Calculated properties

Q: What does GGA-PBEsol give for Fe7Ni in Cmmm (+3.6% biaxial strain in the (001) plane)?
A: The longest distance from Ni to its first shell of neighbours is 2.500 Å and the strain normal to the (001) plane is -2.822 %.

Task: estimate the r²SCAN result for Zr₃NiGe₂Si₂ in Pmm2.
Answer: longest distance from Ni to its first shell of neighbours 2.527 Å

Q: What does GGA-PBEsol give for Mn3Ni5 in Cmmm (+2% uniaxial strain along [010])?
A: The longest distance from Ni to its first shell of neighbours is 2.638 Å and the mean transverse strain is -0.719 %.

Task: estimate the GGA-PBEsol result for Co₂Ni₂Cu₃ in Imm2 (at a pressure of 4 GPa).
Answer: longest distance from Ni to its first shell of neighbours 2.488 Å and change in volume -1.864 %

Q: What does r²SCAN+rVV10 give for MnNiSeS in Pmm2?
A: The longest distance from Ni to its first shell of neighbours is 2.552 Å.

Task: estimate the r²SCAN result for TaCoNi₂ in Amm2 (ε_biax = +3% in the (001) plane).
Answer: longest distance from Ni to its first shell of neighbours 2.825 Å and strain normal to the (001) plane -2.289 %

Q: What does GGA-PBEsol give for Co₄FePtNi₁₂ in P1̄ (uniaxial [100] strain of -1%)?
A: The longest distance from Ni to its first shell of neighbours is 2.605 Å and the mean transverse strain is 0.293 %.

Task: estimate the r²SCAN result for La₄NiO₈ in Cmmm.
Answer: longest distance from Ni to its first shell of neighbours 2.001 Å

Task: estimate the r²SCAN result for Zr3NiO in Cmcm (-0.5% uniaxial strain along [100]).
Answer: longest distance from Ni to its first shell of neighbours 2.658 Å and mean transverse strain 0.147 %

Task: estimate the GGA-PBEsol result for Ru₂IrCo₃Ni₂ in Pmmm (ε_biax = -0.75% in the (001) plane).
Answer: longest distance from Ni to its first shell of neighbours 2.584 Å and strain normal to the (001) plane 0.761 %

Task: estimate the GGA-PBEsol result for Sc₂MnNi₃ in Cmmm (uniaxial [001] strain of +1.6%).
Answer: longest distance from Ni to its first shell of neighbours 3.239 Å and mean transverse strain -0.694 %

Q: What does r²SCAN give for Sc₇Ni₂Te₂ in Imm2 (uniaxial [100] strain of +1.5%)?
A: The longest distance from Ni to its first shell of neighbours is 3.015 Å and the mean transverse strain is -0.470 %.